{"formula": "Mo2SSe3", "sg": "P-3m1", "case": "on the lattice of Ti2SSe3", "xc": "rVV10", "minimum optical phonon frequency ω_min at the Γ point (imaginary modes negative) [cm^-1]": -238.0}